Simulation summary

HSE06 + Boltzmann transport with a constant relaxation time run on LiIr3 in Imm2, r2SCAN-relaxed structure, a < c < b (remark: the same calculation in r2SCAN missed its lab check on Hall coefficients for a constant mean free path) finished: low-field Hall coefficient R0 for H ∥ a at T = 295 K = 2.01 ×10⁻¹⁰ m³/C, ordinary low-field Hall coefficient RH for B ∥ b at 295 K (negative for electrons) = 0.474 ×10⁻¹⁰ m³/C, ordinary Hall resistivity per unit field ρH/B at 295 K for weak B along c (negative for electron-like conduction) = 1.94 ×10⁻¹⁰ m³/C, ordinary RH at 295 K (low-field limit, directional average, negative if electron-like) = 1.48 ×10⁻¹⁰ m³/C